Within optB86b-vdW on r²SCAN geometries, Mn migration by the interstitial mechanism in HfB2 (space group P6/mmm) (remark: not checked against measurements; may not be converged with the cell's size) is found to have a highest saddle-point energy along the Mn diffusion path relative to bulk Mn of 9.87 eV.